Simulation summary

According to HSE06 on r2SCAN+rVV10 geometries, sodium-doped ZrO$_{2}$, antipolar orthorhombic phase (Pbca), 6.25% of cation sites doped, 4.69% of oxygen sites vacant as compensation (stress-free, one quasi-random Zr30Na2O61 cell) (remark: not checked against measurements) has an E − E_Pca2_1 of -19.2 meV per formula unit. At the LDA level, monoclinic (P21/c) Hf0.5Zr0.5O2 with Tb on 12.5% of the cation sites and compensating vacancies on 3.12% of the O sites (stress-free, one quasi-random Hf14Zr14Tb4O62 cell) (remark: not checked against measurements) shows an E − E_Pca2_1 of -13.5 meV per formula unit. According to PBEsol, the non-polar Pbcn phase of Hf$_{0.5}$Zr$_{0.5}$O$_{2}$ with 3.12% of the cations replaced by Ca and 6.25% by Ta (stress-free, one quasi-random Zr15Hf14Ta2CaO64 cell) (remark: not checked against measurements) has an E − E_Pca2_1 of 79.5 meV per formula unit. At the PBEsol level, tetragonal (P42/nmc) Hf0.5Zr0.5O2 with Ta on 12.5% of the cation sites and N on 6.25% of the anion sites (stress-free, one quasi-random Hf14Zr14Ta4O60N4 cell) (remark: the same calculation in r2SCAN+rVV10 missed its lab check) shows an E − E_Pca2_1 of 54.3 meV per formula unit. At the r2SCAN level, HfO$_{2}$ + 6.25 at.% Sc + 3.12 at.% W (cation basis), orthorhombic Pbca, antipolar (stress-free, one quasi-random Hf29Sc2WO64 cell) (remark: not checked against measurements) shows an E − E_Pca2_1 of -13.4 meV per formula unit.